DFT results

formula, system, method, remark, result
gaseous tricarbonyl(nitrosyl)cobalt (Co(CO)3(NO)), "O atom (bonded to C; one of 3 alike), isolated-molecule calculation", PBEsol ΔSCF on r²SCAN+rVV10 geometries, -, "O 1s photoelectron peak position on a vacuum-referenced binding-energy scale calibrated with one experimental line 540.09 eV; O 1s XPS peak shift in binding energy, referenced to O with 2 bonded H neighbours in H2O vapour 0.18 eV"
individual Si atom on the (111) surface of Ni, -, transition-state theory on r²SCAN+rVV10 with RPBE's prefactor, "this method missed its lab check on barriers; only a scale, as the barrier is under 3 kT", hopping rate per path in the easiest direction at 250 °C 2.9e+11 s⁻¹; hopping rate per path in the easiest direction at 400 °C 5.2e+11 s⁻¹
the Si adatom on Ni/Si-terminated fluorite NiSi2(331), "ideal cut, lowest-energy termination", GGA-PBEsol, the same calculation in r2SCAN missed its lab check on pure metals' adatoms; this ideal face wouldn't be stable in equilibrium, "E_m∥, migration barrier in the [-110] direction 0.66 eV; barrier height for migration crosswise to [-110] 0.72 eV"
gaseous WBr, name: tungsten monobromide, ωB97M-V//ωB97X-D3(BJ), "not checked against measurements; includes a large, rough spin-orbit shift; a ground state's spin is unsure", adiabatic electron affinity (AEA) 1.74 eV; vertical electron detachment energy of the anion 1.80 eV
"reaction Al(OH)2(H2O)-NHAl(OH)2(H2O) + HO2⁻ (aq, Al-N cleavage, anion O-O bond kept, AlN cluster model)", "1 M etchant, 3 more waters treated explicitly, bond from the metal to the incoming group forms first", ωB97M-V/SMD//B3LYP-D4, "this method missed its lab check; the metal has fewer neighbors than in many solids, so may react far more easily than its film; the metal may hold too few waters; ωB97M-V's barriers on metals are below measured ones; forms with a further bridge, which can be much lower, were left out", largest free energy barrier at 25 °C measured from the reactants or any preceding minimum 65.3 kJ/mol; common logarithm of the transition-state theory (TST) rate per bond per second in 1 molar etchant at 25 °C 1.4
gas-phase reaction SeMe(SiH3) → SeMe + SiH3, -, a collision-limit estimate on CCSD(T)//PBE0-D3(BJ), not checked against measurements, upper bound on log10(k∞/s⁻¹) at 200 °C -16.2; upper bound on log10(k∞/s⁻¹) at 300 °C -10.4; upper bound on log10(k∞/s⁻¹) at 400 °C -6.3
amorphous In-Ga-Zn oxide (In:Ga:Zn = 3:1:2), "O atom (neighbours Zn at 1.95 Å (which has 4 O), Zn at 2.00 Å (4 O), In at 2.14 Å (3 O), In at 2.25 Å (6 O); 3.32 Å from the defect) at an O vacancy (charge +1; the missing O was bonded to 1 In, 1 Ga and 2 Zn; nearest metals In at 1.8 Å, Zn at 2.2 Å, Zn at 2.6 Å, Ga at 3.0 Å and Ga at 3.6 Å)", HSE06 on r²SCAN geometries, not checked against measurements; a learned potential made the glass; this form is never the stable one in HSE06, isotropic ¹⁷O hyperfine constant a_iso -46.6 MHz; smallest-magnitude principal value of the ¹⁷O hyperfine tensor -36.2 MHz; oxygen-17 principal hyperfine parameter A of intermediate magnitude -36.5 MHz; ¹⁷O hyperfine principal value (largest in magnitude) -67.1 MHz
the gas-phase dissociative electron attachment e⁻ + RuH3 → RuH2 + H⁻, -, B2GP-PLYP-D3(BJ)//ωB97X-D3(BJ), not checked against measurements, 0 K thermochemical threshold energy 1.95 eV